rev-vdW-DF2 run on CuSiO₃ (copper metasilicate) [Pmma], (001) biaxial strain, ε = -2.4% (remark: not the ground state) finished: net magnetization = 0.20 μ_B/atom
WC run on FeB₂ (iron diboride) [P6/mmm] finished: net magnetization = 0.21 μ_B/atom
optPBE-vdW run on MnS₂ (manganese disulfide) [P6₃mc], -3.6% (0001) biaxial strain, out-of-plane dimension fixed finished: net magnetization = 0.91 μ_B/atom
LDA+SOC run on FeTe (iron(II) telluride) [P6₃/mmc] finished: net magnetization = 1.03 μ_B/atom
r²SCAN run on HfMoO₈TiZr [P222], +0.8% strain applied along the [010] axis finished: net magnetization = 0.17 μ_B/atom
optB88-vdW run on C₂CuN₂Se₂ [C2/m], pressurized to 0.5 GPa finished: net magnetization = 0.00 μ_B/atom
PBEsol+SOC run on MnCrP2 [P63/mmc] finished: net magnetization = 0.29 μ_B/atom
TPSS run on C₂Cr₃N₄Ta₃ [P3m1] finished: net magnetization = 0.56 μ_B/atom